Q: What does DFT-r2SCAN give for PrNi<sub>2</sub>As<sub>2</sub> (space group P4/nmm, no. 129)?
A: The first-neighbor distance r(Ni–As) is 2.37 Å and the first-neighbor distance r(Pr–Ni) is 3.14 Å.

Q: What does r2SCAN+rVV10 give for C16H11CdIN2O (space group P-1)?
A: The first-neighbor distance r(H–C) is 1.08 Å, the first-neighbor distance r(C–O) is 1.31 Å, the first-neighbor distance r(N–C) is 1.33 Å, the shortest C–C distance is 1.34 Å, the first-neighbor distance r(Cd–O) is 2.25 Å and the first-neighbor distance r(Cd–I) is 2.73 Å.